First-principles data

We ran DFT (r2SCAN) on a film of Tl on InGaAs2(001) and found that its interface energy is 0.711 J/m². When F-43m GaAs(110) on F-43m TiNiSn(110) is calculated with r2SCAN+rVV10, the work of separation is 2.59 J/m², the shortest distance across is 2.33 Å and the interface dipole is 0.0455 eV. We ran a dielectric-dependent hybrid + spin-orbit coupling on the LaInO3–BiYO3 heterointerface on BiYO3(001) and found that its hole barrier from the first layer into the second is -0.820 eV, its calculated first layer's gap is 4.61 eV and its calculated second layer's gap is 3.64 eV. We ran r2SCAN+rVV10 on R-3m KSmS2(0001) on F-43m InP(111)A, fit 3 and found that its work of separation is 0.483 J/m², its shortest distance across is 2.16 Å and its interface dipole is -4.72 eV. We ran r2SCAN+rVV10 on Re(0001) on Er2O2Se(0001) (remark: this method failed a lab check: work of separation) and found that its work of separation is 1.57 J/m². When a film of In on Si(001) is calculated with DFT (r2SCAN), the interface energy is 0.665 J/m². We ran r2SCAN+rVV10 on SrMg(110) on Ni3Ge(110) and found that its work of separation is 2.91 J/m², its shortest distance across is 2.62 Å and its contact potential is -1.57 eV. When Pm-3m TiTc(110) on F-43m InAs(110) is calculated with r2SCAN+rVV10, the shortest distance across is 2.46 Å and the interface dipole is 0.456 eV. We ran hybrid DFT (HSE06) on glaserite-type K3Na(SeO4)2 (P-3m1) and found that its calculated least direct gap is 6.02 eV and its calculated band gap with spin-orbit coupling is 6.02 eV. When TiSi2(001) (Fddd) on RuAl(110), fit 3 is calculated with r2SCAN+rVV10, the work of separation is 4.75 J/m², the shortest distance across is 2.27 Å and the contact potential is -1.17 eV. When Bi2Al4O9(010) on Bi2Te2S(0001) is calculated with r2SCAN+rVV10, the work of separation is 0.168 J/m², the shortest distance across is 3.45 Å and the interface dipole is 0.0224 eV. When orthorhombic HfSnO4 (#65) is calculated with DFT (r2SCAN), the magnetic moment is 0.0 μB/atom. We ran DFT (r2SCAN) on YTaN2 (Pnma) and found that its volume is 13 Å³/atom. When MgAl2Se4 on ZrSe3 is calculated with r2SCAN+rVV10, the binding energy is 13.6 meV/Å², the spacing is 3.54 Å and the interface dipole is -0.0232 eV. When TiN(001) on HfC(001) (rock salt structure) is calculated with r2SCAN+rVV10, the work of separation is 1.44 J/m², the work of adhesion (at most twice the metal's surface energy) is 1.44 J/m², the contact angle is 101 degrees and the spacing is 2.51 Å. When TiS3(001) on MgF2(100) is calculated with r2SCAN+rVV10, the work of separation is 0.194 J/m², the shortest distance across is 3.05 Å and the interface dipole is 0.000884 eV. When Ta5Si3(211) on RbSmS2(10-14) is calculated with r2SCAN+rVV10, the shortest distance across is 2.47 Å and the interface dipole is 1.97 eV. We ran r2SCAN+rVV10 on WSi2(110) on MgTiO3(0001) and found that its shortest distance across is 2.63 Å and its interface dipole is 1.11 eV. When Al(100) on K2PtCl4(111) is calculated with r2SCAN+rVV10 (remark: this method failed a lab check: work of separation), the work of separation is 0.686 J/m². We ran r2SCAN+rVV10 on A15 W(100) on BiOF(001) and found that its shortest distance across is 2.11 Å and its interface dipole is 1.11 eV. We ran r2SCAN+rVV10 with HSE06 band edges on a BiOCl(001)/Ag2SO4(011) stack and found that its valence offset (film less substrate) is -1.64 eV and its conduction offset (film less substrate) is -1.44 eV. We ran r2SCAN+rVV10 with HSE06 band edges on C2 BaTi2O5(10-1) on Pm-3m KZnF3(110) and found that its valence offset (film less substrate) is 2.23 eV and its conduction offset (film less substrate) is -0.576 eV. We ran r2SCAN+rVV10 on ZrN(100) on MoSe2(0001) and found that its shortest distance across is 2.95 Å and its interface dipole is -2.16 eV. When P42/mnm MoO2(100) on P4/mmm TaRu(110), fit 3 is calculated with r2SCAN+rVV10, the work of separation is 3.22 J/m², the shortest distance across is 1.90 Å and the contact potential is 1.52 eV. We ran r2SCAN+rVV10 on Zn(0001) on Ta2C(0001) and found that its work of separation is 3.52 J/m², its shortest distance across is 2.62 Å and its contact potential is -0.670 eV. We ran r2SCAN+rVV10 on GdNbO4(22-1) on CaMg2As2(0001), fit 2 and found that its work of separation is 0.952 J/m², its shortest distance across is 1.90 Å and its interface dipole is 0.346 eV. When tetragonal YSi2(001) on Cu2CdGeSe4(001) is calculated with r2SCAN+rVV10 (remark: this method failed a lab check: work of separation), the work of separation is 1.21 J/m². We ran r2SCAN+rVV10 with HSE06 band edges on quartz-structured GeO2(0001) covered by Tl(0001) and found that its electron barrier is 0.187 eV. We ran r2SCAN+rVV10 with HSE06 band edges on a ScAl3C3(0001)/rhombohedral CuAlO2(11-20) stack and found that its valence offset (film less substrate) is 2.94 eV and its conduction offset (film less substrate) is 0.178 eV. When BaAu2P4(001) on tetragonal BaTiO3(110) is calculated with r2SCAN+rVV10, the shortest distance across is 1.64 Å. We ran r2SCAN+rVV10 on Ca4N2S (Pnma) and found that its volume is 18 Å³/atom. When P63/mmc BN(0001) on P2/c LuTaO4(010) is calculated with r2SCAN+rVV10 with HSE06 band edges, the valence offset (film less substrate) is 2.21 eV and the conduction offset (film less substrate) is 2.02 eV.